{"formula": "MgCdZnSe3", "sg": "#156", "case": "neutral v_Se defect (next to 3 Cd and 1 Zn), pure-element reservoirs, 48-atom supercell", "xc": "r2SCAN+SOC", "remark": "doubtful: it includes the strain energy of another functional's geometry", "E_f [eV]": 2.91}
{"formula": "Sn2GeSi11", "sg": "#8", "case": "neutral v_Si defect (site 11 of 11), pure-element reservoirs, 42-atom supercell", "xc": "optPBE-vdW", "remark": "doubtful: it includes the strain energy of another functional's geometry", "E_f [eV]": 2.67}
{"formula": "C3N", "sg": "#65", "case": "neutral v_N defect, C-rich environment, 32 atoms per supercell", "xc": "rev-vdW-DF2", "remark": "doubtful: it includes the strain energy of another functional's geometry", "E_f [eV]": 5.18}
{"formula": "InGa2B2As5", "sg": "#8", "case": "neutral In_i defect, pure-element reservoirs, 30-atom supercell", "xc": "MS1", "remark": "doubtful: it includes the strain energy of another functional's geometry", "E_f [eV]": 1.68}
{"formula": "B6P5As", "sg": "#8", "case": "neutral v_P defect (site 4 of 5), pure-element reservoirs, 24-atom supercell", "xc": "HSE06 hybrid DFT", "remark": "doubtful: it includes the strain energy of another functional's geometry", "E_f [eV]": 4.84}
{"formula": "CuZn2WO6", "sg": "P1", "case": "neutral Zn vacancy (5-fold site), 30-atom cell, from the pure elements", "xc": "r2SCAN+rVV10", "remark": "doubtful: it includes the strain energy of another functional's geometry", "E_f [eV]": 4.43}
{"formula": "Ta2MoCo9", "sg": "#164", "case": "neutral v_Co defect (next to 8 Co, 1 Mo and 3 Ta), pure-element reservoirs, 36-atom supercell", "xc": "r2SCAN meta-GGA", "E_f [eV]": 1.88}
{"formula": "GeSi2", "sg": "#115", "case": "neutral Ge_Si defect (site 4 of 5), Si-rich environment, 48 atoms per supercell", "xc": "r2SCAN meta-GGA", "E_f [eV]": -0.03}
{"formula": "ScZr4Se8", "sg": "#166", "case": "neutral v_Zr defect (site 2 of 2), pure-element reservoirs, 26-atom supercell", "xc": "DFT (PBEsol)", "E_f [eV]": 4.80}
{"formula": "Ti4C3O", "sg": "Cmmm", "case": "neutral O vacancy, 32-atom cell, from the pure elements", "xc": "r2SCAN meta-GGA", "E_f [eV]": 5.18}
{"formula": "AgGaAl5", "sg": "P4/mmm", "case": "neutral Ga vacancy, 28-atom cell, from the pure elements", "xc": "rMS-RPBEl", "remark": "doubtful", "E_f [eV]": 0.95}
{"formula": "YCu2As2", "sg": "P-3m1", "case": "neutral Y vacancy, 30-atom cell, from the pure elements", "xc": "MACE-MPA-0 (machine-learned potential)", "E_f [eV]": 4.77}
{"formula": "ordered ZrBr2.5Cl0.5", "sg": "#38", "case": "neutral Zr_i defect, pure-element reservoirs, 32-atom supercell", "xc": "HSE06+D3(BJ)", "remark": "doubtful: it includes the strain energy of another functional's geometry", "E_f [eV]": 2.38}
{"formula": "PtBr2I2", "sg": "#2", "case": "neutral v_I defect (site 1 of 2), pure-element reservoirs, 30-atom supercell", "xc": "r2SCAN+D3(BJ)", "E_f [eV]": 2.13}
{"formula": "Cs2CaCd2Te4", "sg": "#12", "case": "neutral Cd_i defect, pure-element reservoirs, 36-atom supercell", "xc": "HSE06 hybrid DFT", "E_f [eV]": 1.47}
{"formula": "FeAlSi", "sg": "#107", "case": "neutral v_Si defect, pure-element reservoirs, 27-atom supercell", "xc": "DFT (PBEsol)", "E_f [eV]": 0.04}
{"formula": "PbCdSeTe", "sg": "#1", "case": "neutral Te_Cd defect (site 2 of 3), pure-element reservoirs, 36-atom supercell", "xc": "MACE-MPA-0 (machine-learned potential)", "remark": "doubtful: it includes the strain energy of another functional's geometry", "E_f [eV]": 1.56}
{"formula": "ordered In0.5Ga0.5As0.5Sb0.5", "sg": "#25", "case": "neutral As_Ga defect (site 1 of 3), pure-element reservoirs, 24-atom supercell", "xc": "N12", "remark": "doubtful: it includes the strain energy of another functional's geometry", "E_f [eV]": 1.37}
{"formula": "YAuGa6", "sg": "P4/mmm", "case": "neutral C interstitial, 32-atom cell, from the pure elements", "xc": "AM05", "remark": "doubtful: it includes the strain energy of another functional's geometry", "E_f [eV]": 5.08}
{"formula": "CaYIr4", "sg": "#216", "case": "neutral Ir_Y defect, pure-element reservoirs, 24-atom supercell", "xc": "DFT (PBEsol)", "E_f [eV]": 4.57}
{"formula": "K2SrZn2S4", "sg": "#12", "case": "neutral v_K defect, pure-element reservoirs, 27-atom supercell", "xc": "r2SCAN+rVV10", "E_f [eV]": 3.72}
{"formula": "MgY3Sc3Se8", "sg": "#166", "case": "neutral H_i defect, pure-element reservoirs, 30-atom supercell", "xc": "mBEEF", "remark": "doubtful: it includes the strain energy of another functional's geometry", "E_f [eV]": 0.36}
{"formula": "LiMnSb", "sg": "#129", "case": "neutral Sb_i defect, pure-element reservoirs, 24-atom supercell", "xc": "DFT (PBEsol)", "remark": "doubtful", "E_f [eV]": 0.43}
{"formula": "Ta8Zn", "sg": "#139", "case": "neutral O_i defect, Zn-rich environment, 27 atoms per supercell", "xc": "MACE-MPA-0 (machine-learned potential)", "E_f [eV]": -2.77}
{"formula": "Co4SnSb12", "sg": "Im-3", "case": "neutral Sb vacancy, 34-atom cell, from the pure elements", "xc": "r2SCAN+rVV10", "remark": "doubtful", "E_f [eV]": -1.04}
{"formula": "Rb5AgSb2", "sg": "#166", "case": "neutral v_Sb defect, pure-element reservoirs, 32-atom supercell", "xc": "DFT (PBEsol)", "E_f [eV]": 2.83}
{"formula": "YB", "sg": "#166", "case": "neutral Y_i defect, B-rich environment, 28 atoms per supercell", "xc": "DFT (PBEsol)", "E_f [eV]": 5.14}
{"formula": "ordered In0.375Ga0.625Sb", "sg": "#156", "case": "neutral v_In defect (site 3 of 3), pure-element reservoirs, 48-atom supercell", "xc": "r2SCAN meta-GGA", "E_f [eV]": 2.11}
{"formula": "Mg3In2SnO8", "sg": "Cm", "case": "neutral Mg-on-In antisite (site 1 of 2), 28-atom cell, from the pure elements", "xc": "r2SCAN+rVV10", "E_f [eV]": 0.32}
{"formula": "Zr3Nb4N7", "sg": "#8", "case": "neutral v_Nb defect (site 1 of 4), pure-element reservoirs, 42-atom supercell", "xc": "r2SCAN+SOC", "remark": "doubtful: it includes the strain energy of another functional's geometry", "E_f [eV]": 0.95}
{"formula": "BaAu3Ga2", "sg": "#191", "case": "neutral v_Au defect, pure-element reservoirs, 36-atom supercell", "xc": "HSE06 hybrid DFT", "remark": "doubtful: it includes the strain energy of another functional's geometry", "E_f [eV]": 0.76}
{"formula": "Ru4Rh3", "sg": "#176", "case": "neutral v_Ru defect (next to 5 Rh and 7 Ru), Ru-rich environment, 28 atoms per supercell", "xc": "SevenNet-0 (machine-learned potential)", "E_f [eV]": 1.64}